Calculated properties

With PBEsol, we obtain for Bi2YO4Cl [P4/mmm, tetragonal] (+2.25% strain along the [001] axis, no transverse cell relaxation) an orientationally averaged effective hole mass (harmonic average) of 0.894 m_e, a strain energy per atom of 2.465 meV atom⁻¹ and a uniaxial stress (tension positive) of 2.056 GPa.
With GFN1-xTB (tight binding), we obtain for ZrGeSi4N8 [R3m] an orientationally averaged effective hole mass (harmonic average) of 1.034 m_e.
Calculations on YInAlN3 [P3m1] with PBEsol yield an orientationally averaged effective hole mass (harmonic average) of 0.711 m_e, a G_VRH of 93.95 GPa, a polycrystalline Young's modulus (Hill) of 242.2 GPa, a C11 of 330.3 GPa and a C12 of 142.0 GPa.
Calculations on AlBN2 [P-4m2, tetragonal] (biaxially strained by +1% in the (110) plane) with PBE yield an orientationally averaged effective hole mass (harmonic average) of 0.690 m_e, a strain energy per atom of 2.240 meV atom⁻¹ and an average in-plane stress (σxx + σyy)/2 (tensile > 0) of 4.442 GPa.
With PBEsol, we obtain for BaPb2As2O8 [P1] (-1% biaxial strain in the (010) plane) an orientationally averaged effective hole mass (harmonic average) of 1.629 m_e, a strain energy per atom of 1.183 meV atom⁻¹ and an average in-plane stress (σxx + σyy)/2 (tensile > 0) of -1.094 GPa.
Calculations on CsLaNb2O7 [P4/mmm] (-1% uniaxial strain along [100]) with r2SCAN yield an orientationally averaged effective hole mass (harmonic average) of 1.517 m_e.
Calculations on MgS [P63mc, hexagonal] (biaxially strained by +3% in the (0001) plane) with PBEsol yield an orientationally averaged effective hole mass (harmonic average) of 0.646 m_e, a strain energy per atom of 12.09 meV atom⁻¹ and an average in-plane stress (σxx + σyy)/2 (tensile > 0) of 2.808 GPa.
Calculations on NbTaO5 [Pmc21, orthorhombic] (biaxially strained by -1.5% in the (010) plane) with RPBE yield an orientationally averaged effective hole mass (harmonic average) of 3.863 m_e.